Simulation summary

* LiBrO3·H2O (space group P1), wavelength: 532: at 532 nm, r2SCAN carried to HSE06's gap by Miller's rule effective nonlinear optical coefficient at 532 nm maximized over phase-matching directions 3.71 pm/V, phase-matched figure of merit d_eff²/n³ at 532 nm 3.445 pm²/V², d_powder(532 nm) 3.95 pm/V, maximum SHG coefficient d for parallel pump and harmonic polarizations at 532 nm 8.58 pm/V